HSE predicts that ScTiSnN (P-3m1) has an average volume per atom of 15.5 A^3/atom.
HSE gives ZnCs2Cl2Br2 (I4/mmm, #139) a calculated electronic band gap of 4.20 eV.
PET-OMAD-S (machine-learned potential) predicts that In2Au (Fm-3m, #225) (-1.6% [111] uniaxial strain) (remark: without LO-TO splitting) has a highest-frequency Γ mode without LO–TO splitting of 122 cm^-1.
DFT-LDA gives Zn4CuAu2 (R-3m, #166) a density of states N(E) averaged over approximately EF ± 0.2 eV of 0.280 states/eV per atom.